* a-InGaZnO₄ cooled at a rate of 3 × 10¹² K/s, O atom (bonded to 1 Ga and 3 Zn; to 1 Ga and 2 Zn without the defect; 3.75 Å from the defect) at an O vacancy (charge +2; the missing O was bonded to 1 In, 1 Ga and 1 Zn; nearest metals Zn at 2.2 Å, Ga at 2.5 Å, In at 2.7 Å, Ga at 3.2 Å and In at 3.4 Å): DFT (r2SCAN) (remark: not checked against measurements; a learned potential made the glass; without the cell's charged background, about 0.2 eV higher per unit of positive charge; with the core hole its sign may differ) initial-state O 1s core-level binding energy shift relative to the O average in the defect-free film 0.02 eV, initial-state O 1s core-level binding energy shift relative to the same atom in the defect-free structure 0.18 eV
* amorphous In-Ga-Zn oxide (In:Ga:Zn = 3:1:2), O atom (bonded to 2 In and 2 Zn; 3.52 Å from the defect) at an O vacancy holding one H (charge -1; as H on metal; the missing O was bonded to 3 In; nearest metals In at 1.5 Å, In at 2.2 Å, Ga at 2.5 Å, In at 2.7 Å and In at 3.5 Å): DFT (r2SCAN) (remark: not checked against measurements; a learned potential made the glass; it may ionize in a larger cell; metals trap two of the electrons, and in HSE06 such forms are almost never as stable as charge +1; includes a lasting rearrangement of the glass; without the cell's charged background, about 0.2 eV higher per unit of positive charge; with the core hole its sign may differ) initial-state O 1s core-level binding energy shift relative to the O average in the defect-free film -0.06 eV, initial-state O 1s core-level binding energy shift relative to the same atom in the defect-free structure -0.03 eV
* amorphous oxide with a metal composition of In:Ga:Zn = 2:1:2, O atom (bonded to 1 In and 3 Zn; 3.81 Å from the defect) at an O vacancy holding one H (charge -1; as H on metal; the missing O was bonded to 2 In and 2 Zn; nearest metals In at 2.2 Å, In at 2.2 Å, Zn at 2.5 Å, Zn at 2.9 Å and Zn at 3.0 Å): DFT (r2SCAN) (remark: not checked against measurements; a learned potential made the glass; it may ionize in a larger cell; metals trap two of the electrons, and in HSE06 such forms are almost never as stable as charge +1; includes a lasting rearrangement of the glass; without the cell's charged background, about 0.2 eV higher per unit of positive charge; with the core hole its sign may differ) initial-state O 1s core-level binding energy shift relative to the O average in the defect-free film 0.01 eV, initial-state O 1s core-level binding energy shift relative to the same atom in the defect-free structure 0.19 eV
* amorphous In-Ga-Zn oxide (In:Ga:Zn = 2:1:3), O atom (bonded to 1 In, 1 Ga and 2 Zn; 2.64 Å from the defect) at an O vacancy holding two H (charge +2; as one H on metal and a hydroxyl; the missing O was bonded to 1 In and 3 Zn; nearest metals Zn at 1.7 Å, Zn at 2.2 Å, Zn at 2.2 Å, In at 2.5 Å and Zn at 3.0 Å): DFT (r2SCAN) (remark: not checked against measurements; a learned potential made the glass; without the cell's charged background, about 0.2 eV higher per unit of positive charge; with the core hole its sign may differ) initial-state O 1s core-level binding energy shift relative to the O average in the defect-free film 0.71 eV, initial-state O 1s core-level binding energy shift relative to the same atom in the defect-free structure 0.39 eV
* amorphous oxide with a metal composition of In:Ga:Zn = 1:3:2, O atom (bonded to 2 Ga and 1 Zn; 2.43 Å from the defect) at an O vacancy holding one H (charge -1; as H on metal; the missing O was bonded to 2 In, 1 Ga and 1 Zn; nearest metals In at 2.0 Å, In at 2.2 Å, Ga at 2.2 Å, Zn at 2.3 Å and Ga at 3.5 Å): DFT (r2SCAN) (remark: not checked against measurements; a learned potential made the glass; metals trap two of the electrons, and in HSE06 such forms are almost never as stable as charge +1; without the cell's charged background, about 0.2 eV higher per unit of positive charge; with the core hole its sign may differ) initial-state O 1s core-level binding energy shift relative to the O average in the defect-free film 0.12 eV, initial-state O 1s core-level binding energy shift relative to the same atom in the defect-free structure 0.40 eV
* am-Ga₂O₃, O atom (bonded to 4 Ga; 3.27 Å from the defect) at an O vacancy (charge +2; the missing O was bonded to 3 Ga; nearest metals Ga at 1.7 Å, Ga at 2.0 Å, Ga at 2.0 Å, Ga at 3.0 Å and Ga at 3.5 Å): DFT (r2SCAN) (remark: not checked against measurements; a learned potential made the glass; includes a lasting rearrangement of the glass; without the cell's charged background, about 0.2 eV higher per unit of positive charge; with the core hole its sign may differ) initial-state O 1s core-level binding energy shift relative to the O average in the defect-free film 0.01 eV, initial-state O 1s core-level binding energy shift relative to the same atom in the defect-free structure -0.03 eV
* non-crystalline In-Zn oxide of metal composition In:Zn = 1:1, O atom (neighbours Zn at 1.96 Å (which has 4 O), Zn at 1.98 Å (4 O), In at 2.17 Å (5 O), In at 2.35 Å (6 O); 2.43 Å from the defect) at interstitial H (charge -1; as H on metal; nearest metals Zn at 1.6 Å, In at 1.9 Å, Zn at 2.4 Å, Zn at 2.7 Å and In at 2.8 Å): DFT (r2SCAN) (remark: not checked against measurements; a learned potential made the glass; usually not the lowest form at this charge; without the cell's charged background, about 0.2 eV higher per unit of positive charge; with the core hole its sign may differ) initial-state O 1s core-level binding energy shift relative to the O average in the defect-free film -0.08 eV, initial-state O 1s core-level binding energy shift relative to the same atom in the defect-free structure -0.50 eV
* non-crystalline Ga-Zn oxide of metal composition Ga:Zn = 1:5, O atom (bonded to 1 Ga and 3 Zn; 3.06 Å from the defect) at an O vacancy (charge +2; the missing O was bonded to 4 Zn; nearest metals Zn at 2.1 Å, Zn at 2.3 Å, Zn at 2.3 Å, Zn at 2.4 Å and Zn at 2.9 Å): DFT (r2SCAN) (remark: not checked against measurements; a learned potential made the glass; without the cell's charged background, about 0.2 eV higher per unit of positive charge; with the core hole its sign may differ) initial-state O 1s core-level binding energy shift relative to the O average in the defect-free film 0.76 eV, initial-state O 1s core-level binding energy shift relative to the same atom in the defect-free structure 0.27 eV
* amorphous oxide with a metal composition of In:Ga:Zn = 1:3:6, O atom (bonded to 1 Ga and 2 Zn; 2.71 Å from the defect) at interstitial H (charge -1; as H on metal; nearest metals Ga at 1.6 Å, Ga at 2.3 Å, Zn at 2.6 Å, Zn at 3.1 Å and Zn at 3.3 Å): DFT (r2SCAN) (remark: not checked against measurements; a learned potential made the glass; usually not the lowest form at this charge; without the cell's charged background, about 0.2 eV higher per unit of positive charge; with the core hole its sign may differ) initial-state O 1s core-level binding energy shift relative to the O average in the defect-free film -0.51 eV, initial-state O 1s core-level binding energy shift relative to the same atom in the defect-free structure -0.16 eV
* amorphous oxide with a metal composition of In:Ga:Zn = 3:1:1, O atom (neighbours In at 2.14 Å (which has 6 O), In at 2.19 Å (6 O), In at 2.21 Å (6 O), In at 2.35 Å (5 O); 3.03 Å from the defect) at interstitial H (charge -1; as H on metal; nearest metals In at 1.7 Å, In at 2.1 Å, In at 3.1 Å, In at 3.5 Å and Ga at 4.0 Å): DFT (r2SCAN) (remark: not checked against measurements; a learned potential made the glass; usually not the lowest form at this charge; includes a lasting rearrangement of the glass; without the cell's charged background, about 0.2 eV higher per unit of positive charge; with the core hole its sign may differ) initial-state O 1s core-level binding energy shift relative to the O average in the defect-free film -0.49 eV, initial-state O 1s core-level binding energy shift relative to the same atom in the defect-free structure -0.23 eV
* amorphous In-Ga-Zn oxide (In:Ga:Zn = 1:2:1), O atom (bonded to 2 Ga and 1 Zn; 3.12 Å from the defect) at an O vacancy (charge +2; the missing O was bonded to 3 Ga; nearest metals Ga at 2.0 Å, Ga at 2.1 Å, Ga at 2.2 Å, Zn at 2.7 Å and Zn at 3.1 Å): DFT (r2SCAN) (remark: not checked against measurements; a learned potential made the glass; without the cell's charged background, about 0.2 eV higher per unit of positive charge; with the core hole its sign may differ) initial-state O 1s core-level binding energy shift relative to the O average in the defect-free film -0.36 eV, initial-state O 1s core-level binding energy shift relative to the same atom in the defect-free structure -0.14 eV
* amorphous oxide with a metal composition of In:Ga:Zn = 2:1:1, O atom (bonded to 2 Ga and 2 Zn; 2.86 Å from the defect) at an O vacancy holding one H (charge +1; as H on metal; the missing O was bonded to 1 Ga and 2 Zn; nearest metals Ga at 1.9 Å, Zn at 2.0 Å, Zn at 2.8 Å, Zn at 3.0 Å and Zn at 3.3 Å): DFT (r2SCAN) (remark: not checked against measurements; a learned potential made the glass; without the cell's charged background, about 0.2 eV higher per unit of positive charge; with the core hole its sign may differ) initial-state O 1s core-level binding energy shift relative to the O average in the defect-free film 0.99 eV, initial-state O 1s core-level binding energy shift relative to the same atom in the defect-free structure 0.03 eV
* amorphous In-Zn oxide (In:Zn = 1:3), O atom (bonded to 2 In and 2 Zn; 2.92 Å from the defect) at an O vacancy holding two H (charge +2; as one H on metal and a hydroxyl; the missing O was bonded to 3 In and 1 Zn; nearest metals Zn at 2.1 Å, In at 2.1 Å, In at 2.2 Å, In at 2.7 Å and Zn at 2.8 Å): DFT (r2SCAN) (remark: not checked against measurements; a learned potential made the glass; without the cell's charged background, about 0.2 eV higher per unit of positive charge; with the core hole its sign may differ) initial-state O 1s core-level binding energy shift relative to the O average in the defect-free film 0.35 eV, initial-state O 1s core-level binding energy shift relative to the same atom in the defect-free structure -0.10 eV
* non-crystalline In-Ga oxide of metal composition In:Ga = 1:2, O atom (bonded to 1 In and 2 Ga; 3.62 Å from the defect) at interstitial H (charge +1; as a hydroxyl; nearest metals Ga at 2.5 Å, Ga at 2.5 Å, Ga at 2.7 Å, Ga at 3.3 Å and Ga at 3.5 Å): DFT (r2SCAN) (remark: not checked against measurements; a learned potential made the glass; without the cell's charged background, about 0.2 eV higher per unit of positive charge; with the core hole its sign may differ) initial-state O 1s core-level binding energy shift relative to the O average in the defect-free film -0.10 eV, initial-state O 1s core-level binding energy shift relative to the same atom in the defect-free structure 0.10 eV
* non-crystalline In-Ga oxide of metal composition In:Ga = 3:1, O atom (neighbours In at 2.07 Å (which has 6 O), In at 2.07 Å (5 O), In at 2.11 Å (6 O)), defect-free, quenched sample 4: DFT (r2SCAN) (remark: not checked against measurements; a learned potential made the glass) initial-state O 1s core-level binding energy shift relative to the O average in the defect-free film -0.28 eV
* non-crystalline In-Ga oxide of metal composition In:Ga = 1:5, O atom (bonded to 2 In and 2 Ga; 3.83 Å from the defect) at interstitial H (charge +1; as a hydroxyl; nearest metals Ga at 2.3 Å, Ga at 2.4 Å, Ga at 2.5 Å, In at 3.1 Å and In at 3.2 Å): DFT (r2SCAN) (remark: not checked against measurements; a learned potential made the glass; without the cell's charged background, about 0.2 eV higher per unit of positive charge; with the core hole its sign may differ) initial-state O 1s core-level binding energy shift relative to the O average in the defect-free film 0.15 eV, initial-state O 1s core-level binding energy shift relative to the same atom in the defect-free structure 0.17 eV
* amorphous oxide with a metal composition of In:Ga:Zn = 2:3:1, O atom (bonded to 1 In and 2 Ga; 3.00 Å from the defect) at an O vacancy (charge +2; the missing O was bonded to 1 In, 1 Ga and 1 Zn; nearest metals In at 2.8 Å, Zn at 2.9 Å, Ga at 3.1 Å, In at 3.3 Å and Ga at 3.5 Å): DFT (r2SCAN) (remark: not checked against measurements; a learned potential made the glass; includes a lasting rearrangement of the glass; without the cell's charged background, about 0.2 eV higher per unit of positive charge; with the core hole its sign may differ) initial-state O 1s core-level binding energy shift relative to the O average in the defect-free film 0.39 eV, initial-state O 1s core-level binding energy shift relative to the same atom in the defect-free structure 0.09 eV
* amorphous oxide with a metal composition of In:Ga:Zn = 1:4:1, O atom (neighbours Ga at 1.89 Å (which has 4 O), Ga at 1.91 Å (5 O), Ga at 2.03 Å (4 O); 2.38 Å from the defect) at interstitial H (charge -1; as H on metal; nearest metals Zn at 1.6 Å, Ga at 1.8 Å, Ga at 2.7 Å, Ga at 3.4 Å and Ga at 3.4 Å): DFT (r2SCAN) (remark: not checked against measurements; a learned potential made the glass; usually not the lowest form at this charge; without the cell's charged background, about 0.2 eV higher per unit of positive charge; with the core hole its sign may differ) initial-state O 1s core-level binding energy shift relative to the O average in the defect-free film 0.40 eV, initial-state O 1s core-level binding energy shift relative to the same atom in the defect-free structure -0.92 eV
* amorphous In-Ga-Zn oxide (In:Ga:Zn = 4:2:3), O atom (bonded to 1 In, 1 Ga and 2 Zn; 3.74 Å from the defect) at interstitial H (charge -1; as a hydroxyl; nearest metals Zn at 2.6 Å, In at 2.6 Å, In at 2.7 Å, Ga at 2.8 Å and Ga at 3.1 Å): DFT (r2SCAN) (remark: not checked against measurements; a learned potential made the glass; it may ionize in a larger cell; metals trap two of the electrons, and in HSE06 such forms are almost never as stable as charge +1; without the cell's charged background, about 0.2 eV higher per unit of positive charge; with the core hole its sign may differ) initial-state O 1s core-level binding energy shift relative to the O average in the defect-free film 0.20 eV, initial-state O 1s core-level binding energy shift relative to the same atom in the defect-free structure 0.04 eV
* amorphous oxide with a metal composition of In:Ga:Zn = 1:1:4, O atom (bonded to 4 Zn; 2.63 Å from the defect) at an O vacancy holding two H (charge 0; as two H on metals; the missing O was bonded to 1 In and 3 Zn; nearest metals Zn at 1.9 Å, Zn at 2.1 Å, Zn at 2.3 Å, In at 2.6 Å and Zn at 3.1 Å): DFT (r2SCAN) (remark: not checked against measurements; a learned potential made the glass; with the core hole its sign may differ) initial-state O 1s core-level binding energy shift relative to the O average in the defect-free film -0.01 eV, initial-state O 1s core-level binding energy shift relative to the same atom in the defect-free structure -0.13 eV